r²SCAN+U gives the (001) surface plane of Sr2MnMoO6 [I4/m] (O termination above 2 Sr, from the bulk band edges) an electron affinity of 2.10 eV.
r²SCAN+rVV10 predicts that the (010) surface plane of K2AgTaS4 [Fddd] (2 S termination above K2AgTa, from the bulk band edges) has an electron affinity of 3.09 eV.
HSE06 hybrid DFT predicts that the (110) surface plane of skutterudite IrP3 (2 P termination above Ir2P2, from the bulk band edges) has an electron affinity of 4.08 eV.
HSE06 hybrid DFT gives the (101) surface plane of AgAlTeS [I2_12_12_1] (Ag termination above S, from the bulk band edges) an electron affinity of 3.97 eV.